First-principles data

| Formula | Case | Method | Remark | Log10 of the equilibrium fractional coverage by the intact molecule, ignoring reactions (250 °C) |
|---|---|---|---|---|
| amorphous Si3N4 film surface with NH2 and NH site densities of 4.3 and 4.3 nm⁻², respectively | (cyclopentadienyl)tris(dimethylamido)hafnium adsorbed on a full inhibitor layer of CF3COOH (bound by CF3COOH + NH2* → C2O2F3* + NH3; 3.4 per nm²), supercell area 1.16 nm², p_gas = 10 Pa | transition-state theory on HSE06-D3(BJ)//r2SCAN+rVV10 | not checked against measurements; one patch of a glass that a learned potential made; the slab has a lower form; with estimated vibrations | -10.4 |